Crystal; Case; Method; Remark; Effective co-ordination number of lithium; Maximum Li displacement from the ideal position [Å]; Average La bond length [Å]; Shortest La bond length [Å]; Effective co-ordination number of lanthanum; Maximum La displacement from the ideal position [Å]
perovskite BaTiO₃ with 1 La and 1 Li both substituting for Ba per 8 formula units; lowest-energy configuration in the search, zero-stress geometry, symmetry P4mm; r²SCAN+rVV10; not checked against measurements; 4; 1.14; 2.708; 2.634; 11.6; 0.13